{"formula": "h-BN", "sg": "P63/mmc", "case": "O on N's site next to interstitial H, at the measured lattice, charge 0, Cs symmetry, atom: the defect's H, with 1 B as neighbours", "xc": "r²SCAN", "maximum eigenvalue of the atom's 3×3 on-site Hessian block (all other atoms frozen) [eV/Å²]": 24.4, "self-force constant along the middle principal axis with the rest of the lattice frozen [eV/Å²]": 4.69, "on-site force constant along the softest direction (all other atoms fixed) [eV/Å²]": 4.00, "EZP(H) − EZP(D) in the harmonic approximation [meV]": 83}
{"formula": "sapphire (aluminium oxide)", "case": "(O_{i} + Si_{Al}) complex, charge -1, C1 symmetry, atom: the defect's Si, with 6 O as neighbours", "xc": "r²SCAN", "maximum eigenvalue of the atom's 3×3 on-site Hessian block (all other atoms frozen) [eV/Å²]": 45.1, "self-force constant along the middle principal axis with the rest of the lattice frozen [eV/Å²]": 26.9, "on-site force constant along the softest direction (all other atoms fixed) [eV/Å²]": 22.3}
{"formula": "beta-Ga2O3", "sg": "C2/m", "case": "Si on Ga's site next to interstitial O, charge +1, at a 4-fold site of Ga and a 3-fold site of O, Cs symmetry, atom: the defect's Si, with 4 O as neighbours", "xc": "r²SCAN", "maximum eigenvalue of the atom's 3×3 on-site Hessian block (all other atoms frozen) [eV/Å²]": 48.3, "self-force constant along the middle principal axis with the rest of the lattice frozen [eV/Å²]": 47.2, "on-site force constant along the softest direction (all other atoms fixed) [eV/Å²]": 37.2}
{"formula": "zinc(II) selenide", "case": "(Li_{Zn} + Cl_{Se}) complex, charge 0, C3v symmetry, atom: the defect's Li, with 1 Cl and 3 Se as neighbours", "xc": "r²SCAN", "maximum eigenvalue of the atom's 3×3 on-site Hessian block (all other atoms frozen) [eV/Å²]": 3.35, "self-force constant along the middle principal axis with the rest of the lattice frozen [eV/Å²]": 3.33, "on-site force constant along the softest direction (all other atoms fixed) [eV/Å²]": 2.43}
{"formula": "germanium", "case": "(Sb_{Ge} + C_{Ge}) complex, at the measured lattice, charge +1, C3v symmetry, atom: the defect's C, with 3 Ge and 1 Sb as neighbours", "xc": "r²SCAN", "maximum eigenvalue of the atom's 3×3 on-site Hessian block (all other atoms frozen) [eV/Å²]": 11.0, "self-force constant along the middle principal axis with the rest of the lattice frozen [eV/Å²]": 11.0, "on-site force constant along the softest direction (all other atoms fixed) [eV/Å²]": 10.2}
{"formula": "indium(III) phosphide", "case": "(Si_{In} + O_{P}) complex, charge +2, Cs symmetry, atom: the defect's Si, with 1 O and 3 P as neighbours", "xc": "r²SCAN", "remark": "the defect has a further local mode, which wasn't calculated", "maximum eigenvalue of the atom's 3×3 on-site Hessian block (all other atoms frozen) [eV/Å²]": 33.4, "self-force constant along the middle principal axis with the rest of the lattice frozen [eV/Å²]": 12.9, "on-site force constant along the softest direction (all other atoms fixed) [eV/Å²]": 10.8}
{"formula": "4H-carborundum", "case": "(Si_{C} + C_{Si}) complex, 4H polytype, charge +1, Cs symmetry, atom: the defect's Si, with 1 C and 3 Si as neighbours", "xc": "r²SCAN", "maximum eigenvalue of the atom's 3×3 on-site Hessian block (all other atoms frozen) [eV/Å²]": 28.9, "self-force constant along the middle principal axis with the rest of the lattice frozen [eV/Å²]": 22.3, "on-site force constant along the softest direction (all other atoms fixed) [eV/Å²]": 14.1}
{"formula": "cubic indium sesquioxide", "case": "(O_{i} + O_{i}) complex, charge -2, C1 symmetry, atom: the defect's O nearest to In, with 4 In and 6 O as neighbours", "xc": "r²SCAN", "maximum eigenvalue of the atom's 3×3 on-site Hessian block (all other atoms frozen) [eV/Å²]": 17.8, "self-force constant along the middle principal axis with the rest of the lattice frozen [eV/Å²]": 16.8, "on-site force constant along the softest direction (all other atoms fixed) [eV/Å²]": 11.7}
{"formula": "gallium(III) arsenide", "case": "(Si_{Ga} + C_{As}) complex, charge 0, C3v symmetry, atom: the defect's Si, with 1 C and 3 As as neighbours", "xc": "r²SCAN", "maximum eigenvalue of the atom's 3×3 on-site Hessian block (all other atoms frozen) [eV/Å²]": 15.1, "self-force constant along the middle principal axis with the rest of the lattice frozen [eV/Å²]": 10.9, "on-site force constant along the softest direction (all other atoms fixed) [eV/Å²]": 10.9}
{"formula": "gallium(III) phosphide", "case": "(O_{P} + Mg_{Ga}) complex, charge 0, C3v symmetry, atom: the defect's Mg, with 1 O and 3 P as neighbours", "xc": "r²SCAN", "remark": "the cell may be too small", "maximum eigenvalue of the atom's 3×3 on-site Hessian block (all other atoms frozen) [eV/Å²]": 7.48, "self-force constant along the middle principal axis with the rest of the lattice frozen [eV/Å²]": 6.69, "on-site force constant along the softest direction (all other atoms fixed) [eV/Å²]": 6.68}
{"formula": "ferroelectric orthorhombic hafnium dioxide", "case": "(H_{i} + Ta_{Hf}) complex, charge -2, C1 symmetry, atom: the defect's H, with 1 Ta, 3 O and 2 Hf as neighbours", "xc": "r²SCAN", "maximum eigenvalue of the atom's 3×3 on-site Hessian block (all other atoms frozen) [eV/Å²]": 13.3, "self-force constant along the middle principal axis with the rest of the lattice frozen [eV/Å²]": 6.35, "on-site force constant along the softest direction (all other atoms fixed) [eV/Å²]": 2.64, "EZP(H) − EZP(D) in the harmonic approximation [meV]": 73}
{"formula": "zinc(II) oxide", "case": "(Vac_{O} + Na_{Zn}) complex, charge -1, Cs symmetry, atom: the defect's Na, with 3 O as neighbours", "xc": "r²SCAN", "maximum eigenvalue of the atom's 3×3 on-site Hessian block (all other atoms frozen) [eV/Å²]": 7.42, "self-force constant along the middle principal axis with the rest of the lattice frozen [eV/Å²]": 6.57, "on-site force constant along the softest direction (all other atoms fixed) [eV/Å²]": 3.69}
{"formula": "aluminium nitride", "case": "(C_{N} + B_{Al}) complex, charge 0, C1 but nearly Cs symmetry, atom: the defect's C, with 1 B and 3 Al as neighbours", "xc": "r²SCAN", "maximum eigenvalue of the atom's 3×3 on-site Hessian block (all other atoms frozen) [eV/Å²]": 22.5, "self-force constant along the middle principal axis with the rest of the lattice frozen [eV/Å²]": 16.2, "on-site force constant along the softest direction (all other atoms fixed) [eV/Å²]": 11.0}
{"formula": "monoclinic zirconium oxide", "case": "(F_{i} + Si_{Zr}) complex, charge -1, C1 symmetry, atom: the defect's F, with 1 Si and 7 O as neighbours", "xc": "r²SCAN", "maximum eigenvalue of the atom's 3×3 on-site Hessian block (all other atoms frozen) [eV/Å²]": 44.5, "self-force constant along the middle principal axis with the rest of the lattice frozen [eV/Å²]": 9.04, "on-site force constant along the softest direction (all other atoms fixed) [eV/Å²]": 8.19}
{"formula": "ordered Hf0.5Zr0.5O2", "sg": "Pc", "case": "(N_{O} + Ga_{Hf}) complex, polar orthorhombic phase, Hf and Zr in alternate (001) planes, charge +3, at a 3-fold site of O, C1 symmetry, atom: the defect's N, with 2 O and 1 Ga as neighbours", "xc": "r²SCAN", "remark": "further local modes may be missing", "maximum eigenvalue of the atom's 3×3 on-site Hessian block (all other atoms frozen) [eV/Å²]": 50.0, "self-force constant along the middle principal axis with the rest of the lattice frozen [eV/Å²]": 32.7, "on-site force constant along the softest direction (all other atoms fixed) [eV/Å²]": 6.98}
{"formula": "aluminium arsenide", "case": "(H_{i} + O_{As}) complex, charge +2, Cs symmetry, atom: the defect's H, with 1 O as neighbours", "xc": "r²SCAN", "maximum eigenvalue of the atom's 3×3 on-site Hessian block (all other atoms frozen) [eV/Å²]": 42.6, "self-force constant along the middle principal axis with the rest of the lattice frozen [eV/Å²]": 4.11, "on-site force constant along the softest direction (all other atoms fixed) [eV/Å²]": 0.97, "EZP(H) − EZP(D) in the harmonic approximation [meV]": 87}
{"formula": "α-calcium difluoride", "case": "(H_{i} + Vac_{F}) complex, charge 0, Td symmetry, atom: the defect's H, with 4 Ca and 6 F as neighbours", "xc": "r²SCAN", "remark": "the H fills the vacancy", "maximum eigenvalue of the atom's 3×3 on-site Hessian block (all other atoms frozen) [eV/Å²]": 3.35, "self-force constant along the middle principal axis with the rest of the lattice frozen [eV/Å²]": 3.33, "on-site force constant along the softest direction (all other atoms fixed) [eV/Å²]": 3.31, "EZP(H) − EZP(D) in the harmonic approximation [meV]": 51}
{"formula": "alpha-stannous oxide", "sg": "P4/nmm", "case": "(H_{i} + F_{O}) complex, charge 0, C2 but nearly C2v symmetry, atom: the defect's F, with 2 Sn and 1 H as neighbours", "xc": "r²SCAN", "maximum eigenvalue of the atom's 3×3 on-site Hessian block (all other atoms frozen) [eV/Å²]": 11.0, "self-force constant along the middle principal axis with the rest of the lattice frozen [eV/Å²]": 2.86, "on-site force constant along the softest direction (all other atoms fixed) [eV/Å²]": 1.42}
{"formula": "rhombohedral lanthanum aluminum oxide", "sg": "R-3c", "case": "(Si_{Al} + Ca_{La}) complex, charge 0, C1 symmetry, atom: the defect's Si, with 6 O as neighbours", "xc": "r²SCAN", "maximum eigenvalue of the atom's 3×3 on-site Hessian block (all other atoms frozen) [eV/Å²]": 24.7, "self-force constant along the middle principal axis with the rest of the lattice frozen [eV/Å²]": 24.4, "on-site force constant along the softest direction (all other atoms fixed) [eV/Å²]": 23.2}
{"formula": "cubic diamond (carbon)", "case": "(Sn_{C} + N_{C}) complex, charge -1, Cs symmetry, atom: the defect's N, with 2 C and 1 Sn as neighbours", "xc": "r²SCAN", "maximum eigenvalue of the atom's 3×3 on-site Hessian block (all other atoms frozen) [eV/Å²]": 83.2, "self-force constant along the middle principal axis with the rest of the lattice frozen [eV/Å²]": 57.5, "on-site force constant along the softest direction (all other atoms fixed) [eV/Å²]": 16.8}
{"formula": "hexagonal La2O3", "sg": "P-3m1", "case": "Al on La's site next to Ge on La's site, charge -1, C1 but nearly Cs symmetry, atom: the defect's Al, with 4 O as neighbours", "xc": "r²SCAN", "maximum eigenvalue of the atom's 3×3 on-site Hessian block (all other atoms frozen) [eV/Å²]": 28.8, "self-force constant along the middle principal axis with the rest of the lattice frozen [eV/Å²]": 24.0, "on-site force constant along the softest direction (all other atoms fixed) [eV/Å²]": 18.4}
{"formula": "gallium(III) nitride", "case": "(N_{i} + P_{N}) complex, charge 0, Cs symmetry, atom: the defect's P, with 1 N and 4 Ga as neighbours", "xc": "r²SCAN", "maximum eigenvalue of the atom's 3×3 on-site Hessian block (all other atoms frozen) [eV/Å²]": 44.8, "self-force constant along the middle principal axis with the rest of the lattice frozen [eV/Å²]": 29.9, "on-site force constant along the softest direction (all other atoms fixed) [eV/Å²]": 3.62}